- interstitial O near the interface of SiO2 on the polar faces of 4H-SiC, 7.2 Å into the 4H-SiC from interface 1, the Si face, (0001), of 4H-SiC against SiO2, bonded to 1 C + 2 Si at charge +2, bonded to 4 Si at charge -2: HSE06 (remark: one site in one model; one charge is only metastable; its depth differs with its charge; this method missed its lab check; includes rebonding) vertical charge transition level (charge +2 to +1) above the valence-band maximum of 4H-SiC 0.37 eV, structural relaxation energy after vertical charging, q = +2 to q = +1 0.55 eV, ΔQ (+2/+1) 10.0 amu^½ Å